r2SCAN+rVV10 gives the AsH3 adsorption complex on Si0.5Ge0.5(100)-(2x1) at an chlorine coverage of one atom per dimer atom (coverage 0.82 per nm², intact) (remark: one random arrangement of the alloy) a min. nonbonded d(As···Cl), As in adsorbate, Cl in surface of 3.61 Å and a largest change in arsenic-hydrogen bond length on adsorption of -0.001 Å.